Computed values

Ir(111), with a quarter layer of O in fcc hollows (2×2), band of the C-H stretch of CH bonded to two C and Ir (the higher in wavenumber of 2 such; 4 modes per cell) at the reacting site after the step RuCp2 → Ru(C5H5)* + C5H5*, A<sub>cell</sub> = 1.0 nm²
functional: r2SCAN+rVV10
remark: such values missed their lab check in r2SCAN+rVV10; the product may have lower forms
ω<sub>harm</sub> (intensity-weighted mean): 3188 1/cm
ν<sub>anh</sub> (Morse estimate): 3058 1/cm
ω<sub>harm</sub> (D in place of H): 2360 1/cm

SiO<sub>2</sub>(101) (α-cristobalite, 4.9 single silanols/nm²), band of the bend of OH bonded to Hf and Si (one mode per cell) at the reacting site before the step O-HfCl3* + MeOH → O-HfCl2(OMe)* + HCl (earlier: HfCl4 binds at O-H and loses Cl as HCl), A<sub>cell</sub> = 1.6 nm²
functional: r2SCAN+rVV10
remark: such values missed their lab check in r2SCAN+rVV10
harmonic vibrational frequency: 1131 1/cm
ω<sub>harm</sub> (D in place of H): 869 1/cm

β-Si3N4(0001) with 6.0 NH2 and 6.0 NH per nm², band of the N-H stretch of hydrogen-bonded NH2 bonded to Si (the higher in wavenumber of 2 such; one mode per cell) at the reacting site before the step N-Hf(NH2)(NMe2)2* + NH3 → N-Hf(NH2)2(NMe2)* + HNMe2 (earlier: Hf(NMe2)4 binds at N-H and loses NMe2 as HNMe2, then NH3 replaces the grafted group's NMe2 with NH2, releasing HNMe2), 1.5 nm² cell
functional: PBEsol
remark: such values missed their lab check in r2SCAN+rVV10
harmonic vibrational frequency: 3429 1/cm

pristine α-Al<sub>2</sub>O<sub>3</sub>(0001), band of the antisymmetric deformation of CH3 bonded to Si (the lower in wavenumber of 2 such; 5 modes per cell) at the reacting site after the step SiMe3Cl → SiMe3* + Cl*, A<sub>cell</sub> = 1.4 nm²
functional: r2SCAN+rVV10
remark: such values missed their lab check in r2SCAN+rVV10; other bonds also changed, which the equation doesn't show; the product may have lower forms
ω<sub>harm</sub> (intensity-weighted mean): 1435 1/cm
ω<sub>harm</sub> (D in place of H): 1036 1/cm